{"formula": "CaAg2Se2", "sg": "I4/mmm", "xc": "PET-OMat-S (machine-learned potential)", "remark": "without LO-TO splitting", "highest optical phonon frequency at Γ [cm-1]": 162}
{"formula": "NiAlGe", "sg": "F-43m", "case": "external pressure of 12 GPa", "xc": "N12", "remark": "without LO-TO splitting", "highest optical phonon frequency at Γ [cm-1]": 340}
{"formula": "HfV2S4Se2", "sg": "P-3m1", "xc": "rVV10", "remark": "without LO-TO splitting", "highest optical phonon frequency at Γ [cm-1]": 340}
{"formula": "Ca2PdAu", "sg": "Fm-3m", "case": "-1% biaxial strain in the (110) plane", "xc": "HSE06", "remark": "without LO-TO splitting", "highest optical phonon frequency at Γ [cm-1]": 215}
{"formula": "RaAuSeF", "sg": "P4/nmm", "case": "under biaxial strain of -1.5% in the (110) plane, other dimensions fixed", "xc": "PBEsol", "remark": "without LO-TO splitting", "highest optical phonon frequency at Γ [cm-1]": 254}
{"formula": "Ba2Ca2IBr7", "sg": "Cm", "case": "same cell size and shape as Sr2Ca2IBr7", "xc": "r2SCAN+D3(BJ)", "remark": "without LO-TO splitting", "highest optical phonon frequency at Γ [cm-1]": 219}
{"formula": "WInO4", "sg": "P2_1/c", "xc": "HSE06", "remark": "without LO-TO splitting", "highest optical phonon frequency at Γ [cm-1]": 738}
{"formula": "PdIn", "sg": "Pm-3m", "case": "under uniaxial strain of -1.6% in the [110] direction", "xc": "r2SCAN", "remark": "without LO-TO splitting", "highest optical phonon frequency at Γ [cm-1]": 149}